DFT results

Li2VHO2 in P-3m1 was studied in HSE06, on the structure from r2SCAN, of the electrons alone, at long wavelengths, where its optical anisotropy Δn equals 0.305 and its refractive index equals 2.048.
Within r2SCAN, of the electrons alone, at long wavelengths, KNa5P2O8 in #4 is found to have an optical anisotropy Δn of 0.004 and a refractive index of 1.483.
ZnI3 in #5 was studied in r2SCANh, of the electrons alone, at long wavelengths, where its optical anisotropy Δn equals 0.597 and its refractive index equals 2.038.
Within PBE0, of the electrons alone, at long wavelengths, TiZr3Sr8Ge4O24 in #221 is found to have an optical anisotropy Δn of 0.000 and a refractive index of 2.001.
Within HSE06, on the structure from r2SCAN+U, of the electrons alone, at long wavelengths, LaGdCuTiO6 in P21/m is found to have an optical anisotropy Δn of 0.080 and a refractive index of 2.207.
TiZnN2 in #33 was studied in r2SCAN, of the electrons alone, at long wavelengths, where its optical anisotropy Δn equals 0.091 and its refractive index equals 2.691.
Within r2SCAN, of the electrons alone, at long wavelengths, TaO5As in #85 is found to have an optical anisotropy Δn of 0.031 and a refractive index of 2.005.
Within r2SCAN, of the electrons alone, at long wavelengths, GaBeAsTe in #33 is found to have an optical anisotropy Δn of 0.186 and a refractive index of 3.008.
WV2O6 in #136 was studied in HSE06, on the structure from r2SCAN+U, of the electrons alone, at long wavelengths, where its optical anisotropy Δn equals 0.017 and its refractive index equals 2.478.
Within r2SCANh, of the electrons alone, at long wavelengths, Hf4Rb4Ge3O16 in #160 is found to have an optical anisotropy Δn of 0.020 and a refractive index of 1.575.
SiO2 in #155 was studied in r2SCAN, of the electrons alone, at long wavelengths, where its optical anisotropy Δn equals 0.015 and its refractive index equals 1.429. Experimentally, SiO2 (phase not stated) has a size of the birefringence of 0.009. Experimentally, SiO2 (tridymite) has a refractive index of 1.47 (average).
Within HSE06+D3, of the electrons alone, at long wavelengths, As2Te2Se in #166 is found to have an optical anisotropy Δn of 1.598 and a refractive index of 6.219.
Within r2SCANh, of the electrons alone, at long wavelengths, Ca2Mg3ZnP4 in P-3m1 is found to have an optical anisotropy Δn of 0.033 and a refractive index of 2.695.
Au2MgLu2Se5 in #156 was studied in HSEsol, of the electrons alone, at long wavelengths, where its optical anisotropy Δn equals 0.272 and its refractive index equals 2.349.
HfSr2O4 in #138 was studied in r2SCAN, of the electrons alone, at long wavelengths, where its optical anisotropy Δn equals 0.001 and its refractive index equals 1.939.
Within r2SCAN+U, of the electrons alone, at long wavelengths, Cu2MgTiO4 in C2/m is found to have an optical anisotropy Δn of 0.180 and a refractive index of 2.396.
AuAgK2S2 in #12 was studied in r2SCANh, of the electrons alone, at long wavelengths, where its optical anisotropy Δn equals 0.539 and its refractive index equals 1.854.
Au2MgO4 in #88 was studied in B3LYP, of the electrons alone, at long wavelengths, where its optical anisotropy Δn equals 0.360 and its refractive index equals 2.472.
TiHfO4 in #13 was studied in r2SCAN, of the electrons alone, at long wavelengths, where its optical anisotropy Δn equals 0.131 and its refractive index equals 2.324. Experimentally, TiHfO4 (orthorhombic, Pbcn) has a refractive index of 2.08 (film, at 550 nm, as deposited, XPS Hf:Ti 0.48:0.52).
BaTa2O6 in Fm-3m was studied in r2SCAN, of the electrons alone, at long wavelengths, where its optical anisotropy Δn equals 0.006 and its refractive index equals 2.243.
Within HSE06, on the structure from r2SCAN+U, of the electrons alone, at long wavelengths, CrAl3Ca4SiBO14 in #1 is found to have an optical anisotropy Δn of 0.016 and a refractive index of 1.722.
Within r2SCAN, of the electrons alone, at long wavelengths, Zr2Y2O7 in #227 is found to have an optical anisotropy Δn of 0.000 and a refractive index of 2.090.
TlNa2Cl5 in #63 was studied in HSEsol, of the electrons alone, at long wavelengths, where its optical anisotropy Δn equals 0.092 and its refractive index equals 1.674.
Within r2SCANh, of the electrons alone, at long wavelengths, Ca3HgTi4O12 in P42mc is found to have an optical anisotropy Δn of 0.086 and a refractive index of 2.364.